DFT results

With MS2, we obtain for trigonal SrMgAl2Si2 in No. 164 (remark: doubtful: it includes the strain energy of another functional's geometry) an energy of mixing from SrMgSi4 and SrMgAl4 in the P6/mmm structure of -118.3 meV/atom.